Bi8O13 [P1] | r2SCAN | bulk elastic modulus 52 GPa
LiMg2InO4 [I4/mmm] | r2SCAN+rVV10 | bulk elastic modulus 151 GPa
Nb7Ge2C6 [R-3m] | r2SCAN | bulk elastic modulus 240 GPa
MgZr3N [Pm-3m] | r2SCAN | bulk elastic modulus 133 GPa
Hf2As [Pnnm] | r2SCAN | bulk elastic modulus 143 GPa
K2SrAl4Si4 [I4/mmm] | r2SCAN | bulk elastic modulus 32 GPa
RbCa2AsI2 [P-3m1] | r2SCAN+rVV10 | bulk elastic modulus 28 GPa
Pt2Hf7N6 [R-3m] | r2SCAN | bulk elastic modulus 236 GPa
Bi2SF4 [P-3m1] | r2SCAN+rVV10 | bulk elastic modulus 36 GPa
Ca3Al2As4 [Pnnm] | r2SCAN+rVV10 | bulk elastic modulus 54 GPa
Cu2Ge3O8 [C2/m] | r2SCAN+U+rVV10 | bulk elastic modulus 83 GPa
Au3Al8 [Cmmm] | r2SCAN | bulk elastic modulus 107 GPa
RbNaLiTlF6 [C2/c] | r2SCAN | bulk elastic modulus 38 GPa
MoZn2Al5 [P3] | r2SCAN | bulk elastic modulus 119 GPa
Cu2Mo2O7 [P-1] | r2SCAN+U | bulk elastic modulus 65 GPa
B10O9N4 [P-6] | r2SCAN | bulk elastic modulus 49 GPa